First-principles data

Formula	Space group	Method	Remark	Magnetic moment [μB per atom]
AgRuO₃	No. 167	DFT-PBE	-	0.00
CaBe₂B₂O₆	No. 1	DFT (r2SCAN)	-	0.00
MnFeCoP	No. 216	DFT (r2SCAN)	-	1.25
Ba₂MnPb₂	No. 72	DFT (r2SCAN)	-	0.00
CaYB8	Cmmm	DFT (r2SCAN)	-	0.00
Ca₂BC₂N₂(CN)	No. 8	r²SCAN+rVV10	-	0.00
Mn5Cl12	P-1	r²SCAN+U	the magnetic order is undecided	1.35
LiPdS	No. 129	DFT (r2SCAN)	-	0.33
CuCd(OH)₄	No. 6	r²SCAN+D4	-	0.00
SrHg₂	No. 74	DFT (r2SCAN)	-	0.00
CoFeO₃	No. 148	DFT-PBE	-	0.00
LuAlO3	Ia-3	DFT (r2SCAN)	-	0.00